Computed values

compound	space group	functional	remark	E$_{form}$ [eV atom⁻¹]
NiBa$_3$Sb$_2$O$_9$	P6$_3$mc	HSE06	-	-2.12
YbB$_6$	Pm$\bar{3}$m	HSE06	-	-0.43
defect chalcopyrite Ga$_2$ZnSe$_4$	I$\bar{4}$	LAK	-	-0.80
CsSnI3	Pnma	optB86b-vdW	it relaxed far from the starting structure	-0.98